* α-quartz SiO₂ (space group P3₂21), complex of P at the Si position and S at the O position, charge 0, spin 1/2, about C1 symmetry, nucleus: Si with 4 O at 1.61 to 1.63 Å, 3.09 Å from the atom with the most spin: DD-PBE0 on HSE06 geometries (remark: this charge is never the stable one) spin density integrated over the atom's Voronoi cell 0.003 electrons
* initially bare amorphous HfO2, then modified (O replaced by 2 Cl: 0.8 per nm²), recoil ejection of Hf from the surface, kick along the outward normal to the Hf atom, which has 5 Hf-O and 1 Hf-Cl bonds to the surface and lies 1.50 Å below the highest atom, 1.19 nm² cell at 0 K, one trajectory after a recoil of 18.69 eV, the departing fragment being the kicked atoms with any ligands that hung on them, less any that have broken away: r²SCAN molecular dynamics (remark: a learned potential made the glass) inward force on the departing fragment at 13.25 fs 5.65 eV/Å, inward force on the departing fragment at 24.26 fs 5.41 eV/Å, inward force on the departing fragment at 38.77 fs 4.55 eV/Å, inward force on the departing fragment at 52.04 fs 2.00 eV/Å, inward force on the departing fragment at 68.91 fs 5.47 eV/Å, inward force on the departing fragment at 86.86 fs 8.68 eV/Å